According to GGA-PBEsol, silver at the platinum position (Ag(Pt)) in PtAl₂ (space group I4/mmm, no. 139) ((001)-oriented, in-plane biaxial strain of +1%, 1 of 8 sites doped) has a substitution energy of 2.44 eV. According to GGA-PBEsol, carbon at the oxygen position (C(O)) in ferroelectric NaNO₂ (1 of 16 replaced) has a substitution energy of 3.19 eV. At the rev-vdW-DF2 level, Sb substituting for Se (next to 3 Mo) in TaMoS2Se2 (space group R3m) (1 in 8) shows a substitution energy of 1.78 eV. At the RPBE level, tin at the indium position (Sn(In)) in ordered In₀.₂Ga₀.₂Al₀.₆As (space group R3m, no. 160) (1 of 4 replaced) (remark: doubtful: it includes the strain energy of another functional's geometry) shows a substitution energy of 0.92 eV. According to r2SCAN+SOC, Mg substituting for Sc in YScIn2N4 (space group R-3m) (1 in 4) (remark: doubtful: it includes the strain energy of another functional's geometry) has a substitution energy of 3.73 eV. According to SevenNet-l3i5 (machine-learned potential), phosphorus at the germanium position (P(Ge)) in Si₂CGe (space group R3m, no. 160) (1 of 7 replaced) (remark: doubtful: it relaxed to a cell whose proportions differ from the given one's by over 8%) has a substitution energy of -0.50 eV. At the PET-OMat-S (machine-learned potential) level, bismuth at the lead position (Bi(Pb)) (site 3 of 3) in Pb₆SeTe₅ (space group P-3m1, no. 164) (1 of 18 replaced) shows a substitution energy of 0.70 eV. At the GGA-PBE level, Co substituting for Ga in Sc3GaN4 (space group R-3m) (1 in 4) shows a substitution energy of 0.74 eV.